Calculated properties

Formula  Space group  Method  Result
CaSe  R-3m  HSE06+D3  volume 39 Å^3/atom
ScNi<sub>4</sub>Zn  #216  DFT (r2SCAN)  computed band gap 0.0 eV